Calculated properties

With r2SCAN, we obtain for the (211) surface of Ca2Nb2O7 [Fd-3m] an ionization potential of 5.8 eV.
With r2SCAN, we obtain for the (111) surface of FrScTe2 [C2/c] a surface energy of 0.3 J/m².
Calculations on InZnSbTe(010) [#31] with r2SCAN+rVV10 yield an ionization potential of 4.8 eV.
With HSE06, we obtain for BeHgF4 [#14] a theoretical least direct gap of 4.76 eV and a theoretical band gap with spin-orbit coupling of 4.50 eV.